Computed values

Compound	Space group	Theory	Remark	Magnetic moment [μB per atom]	measured
TaNb2Au	Cmmm, no. 65	DFT-r2SCAN	-	0.00	-
ordered GaSb0.5P0.5	I-42d, no. 122	r²SCANh	-	0.00	-
Ba8Nb7VO28	Cm, no. 8	DFT-r2SCAN	-	0.00	-
HfZr4C5	I4/mmm	DFT-r2SCAN	-	0.00	-
ScPd5Se	P4/mmm, no. 123	DFT-r2SCAN	-	0.00	-
Dy2SeS	R3m	DFT-r2SCAN	4f moments left out	0.00	-
Mg2Pt3In	Cmmm	r²SCAN+rVV10	-	0.00	-
Cu2GaAlTe4	I-4, no. 82	HSE06+D3	-	0.00	-
Tb5Zn4In	P4/mmm, no. 123	DFT-r2SCAN	4f moments left out; the magnetic order is undecided	0.00	-
InGa3(NO2)4(NO3)16	I-4, no. 82	HSE06+D3	-	0.00	-
Ba24CrSi7O40	I-4m2, no. 119	DFT-r2SCAN	the magnetic order is undecided	0.03	-
ThRhSn	P-62m	DFT-r2SCAN	-	0.00	-
In4Ge2O8(OH)F3	Pc, no. 7	DFT-r2SCAN	-	0.00	-
Sc5Pb3	P63/mcm, no. 193	r²SCAN+rVV10	the magnetic order is undecided	0.05	-
Eu2Ti2O7 pyrochlore	-	DFT-r2SCAN	-	1.09	-
AlSb2Te2Br4	P-1, no. 2	r²SCAN+rVV10	-	0.00	-
ilmenite CoMnO3	-	r²SCAN+U	-	0.00	saturation moment per atom 0.14 μB (ilmenite, approximate, per formula unit)
BeO	P42/mnm, no. 136	r²SCAN+rVV10	-	0.00	-
KNF5	P-1, no. 2	DFT-r2SCAN	the magnetic order is undecided	0.14	-
MnFe4Ga	P3m1, no. 156	DFT-r2SCAN	-	2.07	-
La3AgGeS7	P63, no. 173	DFT-HSE06	-	0.00	-
CsLiCdTe2	I-4m2, no. 119	DFT-HSE06	-	0.00	-
InRh2S4	Fd-3m, no. 227	DFT-r2SCAN	-	0.00	-
GdPd2Al3	P6/mmm	DFT-r2SCAN	the magnetic order is undecided	0.00	-